Computed values

Crystal & System & Method & Remark & Stable charge with the Fermi level at the VBM of Si [e] & Stable charge with the Fermi level at the CBM of Si [e] \\
\hline
H interstitial near the interfaces of HfO2 on SiO2 on Si(110) & 2.7 Å into the amorphous SiO2 from interface 3, the second interface of SiO2 with HfO2, bonded to 1 O at charge +1, bonded to 1 Hf at charge -1 & HSE06 & one site in one model; shallow levels aren't counted; its depth differs with its charge & 1 & -1 \\
SiO2 on Si(110) (model 2) & Si dangling bond (backed by three Si, a centre of the Pb family) near the interface, 1.2 Å into the Si from interface 1 & HISS & one site in one model; shallow levels aren't counted & 1 & -1 \\
three-coordinated Si defect (2 × N, 1 × O neighbors) near the interface of Si(001) with Si4O5N2 & z = 4.1 Å into amorphous Si4O5N2, with z = 0 at interface 1 & HISS & one site in one model; shallow levels aren't counted & 1 & 0.00 \\
threefold-coordinated Si atom (Si_3≡Si•) near the interface of ZrO2/SiO2 on Si(001) & depth 0.7 Å in the Si, lower (001) face against SiO2, interface 4 & r²SCAN & one site in one model; shallow levels aren't counted & 0.00 & -1 \\
an O vacancy with added 2 H near the interface of Al2O3 on Si(001) & 0.2 Å into the amorphous Al2O3 from interface 1, the upper (001) face of Si against Al2O3 & HISS & one site in one model; shallow levels aren't counted; the passivant doesn't stay bonded at the defect; includes a wider rearrangement of the stack; its depth differs with its charge & 2 & 0.00 \\
silicon dangling bond with two Si neighbors and one O neighbor, near the interface between Si(001) and HfO2 & 0.5 Å beneath the top (001) surface of Si in contact with HfO2, interface 1 & TASK & one site in one model; shallow levels aren't counted & 0.00 & -1 \\
nitrogen vacancy near the Si3N4/Si(001) interface & layer: amorphous Si3N4, distance from interface 1: 3.7 Å, bonded atoms: 3 Si & HSE06 & one site in one model; shallow levels aren't counted & 1 & -1 \\
a Si dangling bond (backed by three Si) near the interface of Al2O3/SiO2 on Si(001) & 0.5 Å into the Si from interface 1, the upper (001) face of Si against SiO2 & HSE06 & one site in one model; shallow levels aren't counted & 0.00 & -1 \\
nitrogen vacancy near the Si2N2O/Si(001) interface & layer: amorphous Si2N2O, distance from interface 2: 1.7 Å, bonded atoms: 3 Si & r²SCAN & one site in one model; shallow levels aren't counted; a nearby site is lower; a lower state of another sort isn't counted & 1 & 0.00 \\